Simulation summary

A surface W atom (bonded to H and 10 W, and to Si of the adsorbate; level with the adsorbate-free surface's top heavy atom; one of 3 alike) beside intact adsorbed SiH4 on bare W(110) surface (adsorbed at a surface density of 0.88 × 10¹⁴ per cm²) was studied in r²SCAN ΔSCF on r²SCAN+rVV10 geometries (remark: its lab check passed, but had no case like this; partly dissociated, with a bond stretched by over 18%; at best metastable, as a reacted form is lower), where its binding energy of the W 4f7/2 photoemission line (zero at the Fermi level, calibrated using one measured line) equals 31.09 eV, its E_B(W 4f7/2) − E_B(substrate W 4f7/2) equals -0.31 eV, its initial-state term of ΔE_B(W 4f7/2) relative to the substrate line equals -0.21 eV and its core-hole screening contribution to the W 4f7/2 BE shift relative to the substrate signal equals -0.10 eV.